| Compound | Symmetry | Functional | Volume [Å³/atom] |
|---|---|---|---|
| Te₄As₃PI₄ | P3m1, no. 156 | PET-OMat-S+D3(BJ) (machine-learned potential) | 31.1 |